First-principles data

| crystal | case | functional | remark | ⁷¹Ga quadrupolar coupling constant C_Q [MHz] | η_Q |
|---|---|---|---|---|---|
| a-InGaZnO4 | Ga atom (neighbours O at 1.89, 1.90, 1.95, 2.02 and 2.03 Å; nearest metal Zn at 2.86 Å; 3.19 Å from the defect) at interstitial H (charge +1; as a hydroxyl; nearest metals Ga at 2.6 Å, In at 2.6 Å, Zn at 2.6 Å, Zn at 2.9 Å and Ga at 3.2 Å) | r²SCAN | such values missed their lab check; a learned potential made the glass; includes a lasting rearrangement of the glass | -14.8 | 0.43 |